With PBEsol+DMFT, we obtain for VNi2Si2 (I4/mmm) (on the lattice of TaNi2Si2) a largest long-lived d-shell local moment in the paramagnetic state of 0.821 Bohr magnetons, a max. instantaneous d moment of 2.124 Bohr magnetons and a mass enhancement factor of 1.685.